{"compound": "YSc2Sb(010)", "space_group": "Cmcm", "method": "r²SCAN", "surface energy [J/m²]": 0.90}